{"formula": "Al5Zn2Sr (010)", "sg": "No. 71", "case": "thickness t = 18.3 Å", "xc": "WC", "remark": "doubtful: it includes the strain energy of another functional's geometry", "surface energy [J/m2]": 0.93}
{"formula": "PdTa5 (110)", "sg": "No. 123", "case": "thickness t = 4.6 Å", "xc": "EAM (force field)", "surface energy [J/m2]": 1.83}
{"formula": "L12 TiAl3", "sg": "Pm-3m", "case": "(111) surface, 6.8 Å film", "xc": "MS-PBEl", "remark": "doubtful: it includes the strain energy of another functional's geometry", "surface energy [J/m2]": 1.09}
{"formula": "Ga2CuPdCa (100)", "sg": "No. 119", "case": "thickness t = 4.2 Å", "xc": "DFT-PBEsol", "surface energy [J/m2]": 1.06}
{"formula": "Co5V2Ta (100)", "sg": "No. 139", "case": "thickness t = 9.0 Å", "xc": "MACE-MPA-0 (machine-learned potential)", "surface energy [J/m2]": 2.60}
{"formula": "CaYS2", "sg": "P63/mmc", "case": "(11-20) surface, 3.9 Å film", "xc": "DFT (LDA)", "remark": "doubtful: it includes the strain energy of another functional's geometry", "surface energy [J/m2]": 1.05}
{"formula": "CuPtCo (100)", "sg": "No. 107", "case": "thickness t = 4.0 Å", "xc": "DFT-r2SCAN", "surface energy [J/m2]": 2.07}
{"formula": "InAg4Sc5 (110)", "sg": "No. 123", "case": "thickness t = 4.8 Å", "xc": "DFT-HSE06", "remark": "doubtful: it includes the strain energy of another functional's geometry", "surface energy [J/m2]": 1.19}